First-principles data

LAK on r2SCAN geometries gives a Zn atom (bonded to 4 O; 2.70 Å from the defect) at interstitial H (charge -1; as H on metal; nearest metals Zn at 1.7 Å, Zn at 1.7 Å, Ga at 2.6 Å, Zn at 2.7 Å and Ga at 3.0 Å) in amorphous In-Ga-Zn-O (In:Ga:Zn = 1:3:6) (remark: such values missed their lab check; a learned potential made the glass; usually not the lowest form at this charge) a ⁶⁷Zn NMR quadrupolar coupling parameter C_Q of 33.8 MHz.
LAK on r2SCAN geometries gives a Zn atom (bonded to 5 O; 3.88 Å from the defect) at interstitial H (charge +1; as a hydroxyl; nearest metals Zn at 2.3 Å, Zn at 2.6 Å, In at 2.6 Å, In at 2.6 Å and Ga at 2.8 Å) in amorphous In-Ga-Zn oxide (In:Ga:Zn = 5:1:3) (remark: such values missed their lab check; a learned potential made the glass; the sign means little, as η is near 1) a ⁶⁷Zn NMR quadrupolar coupling parameter C_Q of 19.6 MHz.